- Ag2AuAlF6 (C2/m): r2SCAN shifted to the HSE06 gap direct absorption edge (α = 1 μm⁻¹) 3.24 eV, calculated excess of the optical onset over the energy gap 0.22 eV, direct absorption edge (α = 10 μm⁻¹) 3.70 eV, direct absorption coefficient at 589 nm 0.00 per μm, ideal solar cell efficiency for a 0.5 μm thick absorber with direct absorption only 2.5 %